At the HSE06 on r2SCAN geometries level, an O atom (bonded to 1 In, 1 Ga and 1 Zn; 3.62 Å from the defect) at an O vacancy holding one H (charge -1; as H on metal; the missing O was bonded to 1 In, 1 Ga and 1 Zn; nearest metals Ga at 1.4 Å, In at 1.7 Å, Zn at 2.2 Å, Zn at 3.3 Å and In at 3.5 Å) in amorphous InGaZnO4 (remark: such values missed their lab check; a learned potential made the glass; metals trap two of the electrons, and in HSE06 such forms are almost never as stable as charge +1) shows a ¹⁷O C_Q of 4.74 MHz.